At the HSE06 level, the tetragonal RbCl2F (110) surface (P4/mmm, No. 123) (16.8-Å-thick slab) shows a CBM depth below vacuum of 3.05 eV.
According to sX-LDA, Pb substituting for Sn in a sheet of Hf2SnSe6 (1 in 4) has a CBM depth below vacuum of 6.21 eV.
At the vdW-DF3-opt2 level, the trigonal K2Hg2AsSb (11-20) surface (P3m1, No. 156) (9.3-Å-thick slab) shows a CBM depth below vacuum of 3.36 eV.
According to HSE06, the orthorhombic InGaBSb3 (100) surface (Imm2, No. 44) (8.3-Å-thick slab) (remark: doubtful) has a CBM depth below vacuum of 4.15 eV.
At the PBEsol level, the monoclinic Ga5PAs3Sb (010) surface (Cm, No. 8) (6.0-Å-thick slab) shows a CBM depth below vacuum of 4.87 eV.
According to HISS, the rhombohedral In3Ga2As4Sb (11-20) surface (R3m, No. 160) (8.5-Å-thick slab) has a CBM depth below vacuum of 3.70 eV.
At the HSE06 level, the orthorhombic GaAl2PSb2 (100) surface (Imm2, No. 44) (10.5-Å-thick slab) shows a CBM depth below vacuum of 4.15 eV.
At the PBEsol level, the tetragonal K2OsO2Cl4 (101) surface (I4/mmm, No. 139) (5.4-Å-thick slab) shows a CBM depth below vacuum of 4.39 eV.
According to LDA, Cl_Br in a sheet of ZrS2Br2 (doped with 25% chlorine) (remark: doubtful: the result may have an error that comes from the set-up or the analysis) has a CBM depth below vacuum of 4.90 eV.
According to r²SCAN+D3(BJ), a sheet of trigonal GaAlSeS (P-3m1, No. 164) (2L) has a CBM depth below vacuum of 4.39 eV.
At the HSE12 level, the (100) surface of HgTlCl (P4/nmm) (6.5 Å film) shows a CBM depth below vacuum of 3.19 eV.
At the HSEsol level, a (100) film of CsRbCaCl4 (~8 Å thick, outermost Ca replaced by Cd) shows a CBM depth below vacuum of 2.34 eV.
At the PBEsol level, the (11-20) surface of HfZr2SiC4 (P3m1) (6.9 Å film) shows a CBM depth below vacuum of 2.74 eV.
According to r²SCAN, the rhombohedral potassium hexafluorophosphate (11-20) surface (R-3, No. 148) (14.6-Å-thick slab) has a CBM depth below vacuum of 1.16 eV.
At the HSE06 level, the tetragonal Tl5Br4I (110) surface (I4/mmm, No. 139) (6.6-Å-thick slab) shows a CBM depth below vacuum of 2.12 eV.
At the HLE17 level, the monoclinic Mg2TaN3 (110) surface (C2/c, No. 15) (9.9-Å-thick slab) shows a CBM depth below vacuum of 3.01 eV.